ScAlPAs (R3m) by sX-LDA => computed band gap 1.27 eV